Computed values

According to RPBE//r²SCAN+rVV10, initially clean amorphous InGaZnO₄ with 7.7 O atoms per nm² replaced by S (1.16 nm² cell) (remark: a rebuilt layer, which a real surface needn't reach; one patch of a glass that a learned potential made; the slab may be too thin) has a ΔV_vac relative to the unmodified surface, referenced to the bulk-like potential in the slab interior of 0.55 eV.